compound & space group & case & method & result \\
\hline
SrSnV2MoO11 & Cc, no. 9 & - & r²SCAN & volume 14.6 Å³/atom \\
Li2MgGa & R-3m & (01-18) surface & r²SCAN & work function 3.67 eV \\
Hf2Ta2C2AsP & P-6m2, no. 187 & - & HSE06, intrinsic part, bands filled at 300 K & spin Hall conductivity in HSE06 -588 ħ/e S/cm; spin Hall conductivity in HSE06 with the spin along its own flow 144 ħ/e S/cm \\
B2 MgAg & Pm-3m, no. 221 & - & r²SCAN & phonon-limited resistivity at 300 K along the best direction in r2SCAN 3.74 μΩ cm; ratio of the highest to the lowest resistivity by direction in r2SCAN 1.00; phonon-limited resistivity at 77 K by Ziman's formula in r2SCAN 0.72 μΩ cm; rise of the phonon-limited resistivity with temperature at 300 K 0.353 % per K; Drude lifetime of the electrons at 300 K in r2SCAN 17.6 fs; plasma energy in r2SCAN 8.62 eV \\
Po2Te & C2/m & - & r2SCAN, from the Fermi surface & mean plasma frequency 0.79 eV \\
NaCa3Nb4O12 & Pm & - & r²SCAN & least plasma energy over polarisations 3.71 eV; ratio of the second-greatest to the greatest of the three principal plasma energies 0.98; share of sunlight that a flat surface absorbs 53 %; transmittance of daylight through a film 10 nm thick 96 %; plasmonic quality −ε1/ε2 at 633 nm 0.00; reflectance at 633 nm 19 % \\
PbGeS2 & P2_1/c, no. 14 & - & r2SCAN+rVV10 & density 6.01 g/cm³; energy above competing phases 30 meV/atom; cohesive energy 3.81 eV/atom \\
Bi2NiO6 & Pbcn, no. 60 & - & r2SCAN+U & energy of formation -1.05 eV/atom \\
CdZnInSbTe2 & Cm, no. 8 & - & r²SCAN & electronic permittivity by r2SCAN 9.66 \\
Hf2ZrO3 & P-62m, no. 189 & - & r²SCAN & density 10.95 g/cm³; energy above competing phases 66 meV/atom; cohesive energy 7.30 eV/atom \\
Na3CaSi8 & P-3m1, no. 164 & - & r²SCAN & bulk modulus 50 GPa \\
CuBO2 & I-42d & temperature: 300 & HSE & lattice thermal conductivity along c at 300 K by the Boltzmann equation in HSE06 9.31 W/(m K) \\
ordered Hf0.5Zr0.5Be2(10-12) surface & P6/mmm, no. 191 & - & GGA-PBEsol & work function 3.93 eV \\
Li2Ba2GeSbS2 & P-4m2, no. 115 & - & r²SCAN & width of the hyperbolic range of photon energy 1.61 eV; chroma C* 11; lightness L* 65; redness a* 9; yellowness b* 6; least plasma energy over polarisations 0.17 eV \\
TiCoB & Cmcm & - & r2SCAN, Reuss's bound at 300 K & Reuss bulk modulus at 300 K by r2SCAN 196.5 GPa \\
ZnGaTiN3(201) surface & P2_1, no. 4 & - & r²SCAN & surface energy 1.57 J/m2 \\
CsNiO2 & C2/m & - & r2SCAN+U & density 4.24 g/cm³; energy above competing phases 5 meV/atom \\
Sc2Zr5B12N & R-3m, no. 166 & spin-orbit: if heavy & r²SCAN & phonon-limited resistivity at 300 K along the best direction in r2SCAN, with any correction for spin-orbit coupling 12.72 μΩ cm; ratio of the highest to the lowest resistivity by direction in r2SCAN, with any correction for spin-orbit coupling 2.94; phonon-limited resistivity at 77 K by Ziman's formula in r2SCAN, with any correction for spin-orbit coupling 0.61 μΩ cm; rise of the phonon-limited resistivity with temperature at 300 K in r2SCAN, with any correction for spin-orbit coupling 0.529 % per K; Drude lifetime of the electrons at 300 K 35.5 fs; plasma energy in r2SCAN 2.91 eV \\
Ti2GaN & P63/mmc & spin-orbit: if heavy & r²SCAN & resistivity at 300 K of a square wire 8 nm wide in r2SCAN, with any correction for spin-orbit coupling 33.6 μΩ cm \\
LiAg2Zn & Fm-3m, no. 225 & - & r²SCAN & density 7.80 g/cm³; energy above competing phases -15 meV/atom; cohesive energy 2.35 eV/atom; states at Fermi level 0.28 per eV per atom \\
CaCu2O2 & I4_1/amd, no. 141 & - & r²SCAN & net moment 0.00 μB/atom \\
MgBe3SiN4 & P42/m & - & HSE & energy of formation -1.06 eV/atom \\
Cs6CdTl6Ge6 & R-3 & - & GGA-PBEsol & calculated least direct gap 0.94 eV; calculated band gap with spin-orbit coupling 0.79 eV \\
wurtzite magnesium sulfide & P6_3mc, no. 186 & temperature: 300, grain: 20 & Boltzmann equation in PET-MAD, on a structure that the potential relaxed and DFT didn't & mean lattice thermal conductivity in grains of 20 nm at 300 K by the Boltzmann equation in a learned potential 9.85 W/(m K) \\